First-principles data

Compound; Symmetry; Case; Functional; Result
Pt2Si; I4/mmm; neutral Pt vacancy, 24-atom cell; DFT-PBEsol; "average outward displacement of the defect's nearest neighbors -0.042 Å; largest displacement magnitude among host-lattice atoms 0.074 Å"
HfTaNb₂N₄; P3m1, no. 156; C_{N} center (next to 3 Hf and 3 Nb), 1 in 16; DFT-PBEsol; substitutional energy 1.6 eV